ScAl (space group Pm-3m, No. 221), Re solute, chemical potentials bounded by the elemental phases or spontaneous vacancy formation, competing compounds not considered | RPBE on r2SCAN geometries (remark: the same calculation in r2SCAN missed its lab check; this route is in doubt) | Sc-rich equilibrium activation enthalpy of diffusion via V_Sc, with its most stable site as the zero of energy 4.71 eV | equilibrium activation energy for diffusion by the Sc vacancy mechanism, relative to its most stable site (Al-rich limit) 2.11 eV